formula, symmetry, system, theory, result
trigonal ordered MoS1.5Te0.5, "P3m1, #156", -, rev-vdW-DF2, computed widest band gap in the vicinity of the Fermi level 0.292 eV; computed E_gap (HOMO-LUMO) 0.292 eV
ordered Hf0.5Ti0.5O2, -, "(100) film, around 8 Å in thickness", hybrid DFT (HSE06), computed energy band gap 4.64 eV